First-principles data

Calculations on a neutral Nb vacancy in NbC in Fm-3m with DFT (r2SCAN) (remark: not checked against measurements) yield a formation energy referenced to bulk Nb of 4.43 eV. With B2GP-PLYP-D3(BJ)//ωB97X-D3(BJ), we obtain for the gas-phase dissociative electron attachment e⁻ + SiMe2(OiPr) → SiMe(OiPr)⁻ + CH3 (remark: not checked against measurements) a 0 K thermochemical threshold energy of 2.11 eV. With r2SCAN + transition-state theory with r2SCAN vibrations, we obtain for surface V_Zr on ZrAl(001) (CrB prototype, Al/Zr termination) (ideal bulk-truncated surface) (remark: this method missed its lab check on pure metals' adatoms; its lowest form is Al vacancy plus Al on Zr's site; may include the magnetism of the slab's underside; uses lower magnetic states in which it wasn't relaxed; this ideal face wouldn't be stable in equilibrium) a base-10 logarithm of the defect diffusion coefficient (cm²/s) parallel to [100] at 300 °C of -18.8, a log₁₀ δD (surface mass transport, cm³/s, 100 °C, along [100], stoichiometric) of -46.1, a log₁₀ δD (surface mass transport, cm³/s, 300 °C, along [100], stoichiometric) of -33.1 and a log₁₀ δD (surface mass transport, cm³/s, 400 °C, along [100], stoichiometric) of -29.5. With HSE06//r2SCAN+rVV10, we obtain for the reaction OH(surface) + HCl(g) → Cl(surface) + H2O(g) on rearranged form of amorphous Al2O3 with OH, after replacing 3.6 OH per nm² by Cl (1.11 nm² cell) (remark: not checked against measurements; a rebuilt layer, which a real surface needn't reach; one patch of a glass that a learned potential made) a coverage-averaged reaction energy, 0 → this coverage of -0.18 eV and a ΔEr averaged over the coverage interval starting at 1.8 nm⁻² and ending at this coverage of -0.03 eV. With HSE06 on r2SCAN geometries, we obtain for an O atom (bonded to 1 In, 1 Ga and 2 Zn at 1.96 to 2.26 Å) in amorphous phase of In-Ga-Zn-O with 2:2:1 cation stoichiometry (undefected host, quenched structure no. 4) (remark: such values missed their lab check; a learned potential made the glass) a C_Q (e²qQ/h) of ¹⁷O of 1.43 MHz. Calculations on a Zn atom (bonded to 4 O; 3.46 Å from the defect) at an O vacancy (charge +2; the missing O was bonded to 2 In and 1 Zn; nearest metals Zn at 2.1 Å, In at 2.2 Å, In at 2.3 Å, In at 3.3 Å and Zn at 3.5 Å) in amorphous phase of In-Ga-Zn-O with 2:1:3 cation stoichiometry with LAK on r2SCAN geometries (remark: such values missed their lab check; a learned potential made the glass) yield a zinc-67 quadrupolar coupling C_Q of -14.6 MHz. Calculations on aqueous [Hf(O2)(OH)4(H2O)]²⁻ (distorted pentagonal bipyramidal, singlet, ligand bound by 2 O; ligand, in any protonation state: peroxide) with B3LYP-D4/C-PCM with no outer waters yield a highest harmonic vibrational frequency of 3831 cm^-1. Calculations on CH₂N* → HCN* + H* on the Si-terminated NiSi₂(111) surface with optB88-vdW//rev-vdW-DF2 (remark: the same calculation in rev-vdW-DF2 missed its lab check; the barrier may be too low, as DFT didn't follow the whole path) yield an Ea from the adsorbed reactant of 1.26 eV. With PBE0-D3(BJ)//ωB97X-D3(BJ), we obtain for bond scission in a free NbF₅(CO) molecule to form NbF₅ and CO (remark: not checked against measurements) an energy required to break the bond at T = 0 K of 0.32 eV. Calculations on interstitial O at the Σ9(221)[1-10] STGB in CsCl-type RuAl (number of solute atoms per unit GB area = 1.25 nm⁻²) with DFT (r2SCAN) (remark: not checked against measurements) yield a segregation energy from the same sort of site in bulk RuAl (negative if bound) at the most stable site of -1.29 eV. With HSE06 at r2SCAN's lattice, we obtain for H at an interstitial site in cassiterite (SnO₂) (charge +1, Cs symmetry, local vibrational mode: the 2nd highest of 3, a bend or wag of H across its bond to O) a vibrational frequency in the harmonic approximation of 1166 cm^-1. With B2GP-PLYP-D3(BJ)//ωB97X-D3(BJ), we obtain for the gas-phase dissociative electron attachment e⁻ + GaCl2(NEtMe) → GaCl2 + NEtMe⁻ (remark: not checked against measurements) a 0 K thermochemical threshold energy of 2.66 eV.